DFT results

Crystal	Symmetry	Case	Method	Remark	Result
Zn2HgS3	Fdd2	gap: own, wavelength: 589, thickness: 500	DFT (r2SCAN)	-	computed height of the onset of absorption above the band gap 0.03 eV; computed Kane energy of the transition across the least direct gap 5.52 eV; refractive index at 589 nm 2.76; birefringence at 589 nm 0.041
Ti8ON3	P2/m	spin-orbit: if heavy	anisotropic Eliashberg theory in r²SCAN	-	superconducting temperature by anisotropic Eliashberg theory in r2SCAN, with any correction for spin-orbit coupling 0.0 K
SnTi3O8(010) surface	P2	-	r²SCAN+rVV10	-	surface energy 1.54 J/m²
NbZrC2	R-3m	-	anisotropic Eliashberg theory in PBEsol	-	superconducting temperature by anisotropic Eliashberg theory 3.9 K
DyCoSn	Pnma	-	DFT (r2SCAN)	4f moments left out	largest atomic moment 1.62 μB; magnetisation 0.00 T; size of the spin polarisation at Fermi level 0.00 %; lead of parallel spins over the best other order -60 meV per magnetic atom
TaSe	R-3m	-	r²SCAN+rVV10	-	plasma frequency along a 2.05 eV; plasma frequency along b 2.05 eV; plasma frequency along c 0.64 eV; highest plasma frequency of any direction 2.05 eV
LiPd7	Fm-3m	-	DFT (r2SCAN)	-	shear modulus 58 GPa; Young's modulus 156 GPa
scandium monobromide	R-3m	-	r²SCAN+rVV10	-	density 4.03 g/cm³; energy above competing phases 23 meV/atom; cohesive energy 4.18 eV/atom; states at Fermi level 0.55 per eV per atom
pyrophyllite dehydroxylate (Al2Si4O11)	-	-	r²SCAN+rVV10	-	density 2.62 g/cm³; energy above competing phases 56 meV/atom; cohesive energy 6.52 eV/atom
lanthanum fluoride selenide	P63/mmc	-	Boltzmann equation in r²SCAN	-	share of the lattice thermal conductivity that is tunnelling between modes in r2SCAN at 300 K 1.68 %; ratio of the best direction's lattice thermal conductivity to the worst's at 300 K by the Boltzmann equation in r2SCAN 1.08; lattice thermal conductivity in its worst direction at 300 K by the Boltzmann equation in r2SCAN 4.91 W/(m K); mean width of the phonons, as a share of their frequency, in r2SCAN at 300 K 1.3 %; mean lattice thermal conductivity at 300 K by the Boltzmann equation in r2SCAN 5.18 W/(m K)
Zn3Mg2Sr	P6/mmm	-	DFT (r2SCAN)	-	volume 21.3 Å³ per atom
TiICl2	P-1	-	r²SCAN+U+rVV10	without scattering by spins	lattice thermal conductivity along a at 300 K by the Boltzmann equation in r2SCAN+U 2.38 W/(m K); lattice thermal conductivity along b at 300 K by the Boltzmann equation in r2SCAN+U 2.97 W/(m K); lattice thermal conductivity along c at 300 K by the Boltzmann equation in r2SCAN+U 1.05 W/(m K); mean lattice thermal conductivity with one isotope of each element at 300 K by the Boltzmann equation in r2SCAN+U 2.03 W/(m K); lattice thermal conductivity in its best direction at 300 K by the Boltzmann equation in r2SCAN+U 3.08 W/(m K)
ZnGa2GeN4	I-42m	-	AMSET without the carriers' screening of phonons (r²SCAN's bands fitted to HSE06's, with spin-orbit coupling)	-	mobility of electrons at 900 K by AMSET 71 cm²/(V s); peak power factor with electrons at 900 K by AMSET 5.1 μW/(cm K²); Seebeck coefficient with 10¹⁹ electrons per cm³ at 900 K by AMSET -223 μV/K; peak figure of merit with electrons at 900 K for an assumed lattice 0.34; mobility of electrons at 900 K by AMSET along the second-best axis 69 cm²/(V s); rate at which polar phonons scatter electrons in the pure crystal at 900 K 103.8 per ps
GaLa3O6	Cmc21	-	hybrid DFT (HSE06)	-	computed band gap 5.48 eV
Ca2Zn3Al6	P-62m	-	DFT (r2SCAN)	-	energy of formation -0.27 eV per atom
Ga3ZnMg3(113) surface	C2/m	-	DFT (r2SCAN)	-	work function 4.05 eV